Simulation summary

formula & space group & theory & remark & energy of mixing from Y3Ag2In and Y3Au2In in the P4/mmm structure [meV/atom] \\
\hline
Y6Ag3AuIn2 & #107 & optB86b-vdW & doubtful: it includes the strain energy of another functional's geometry & -2.283 \\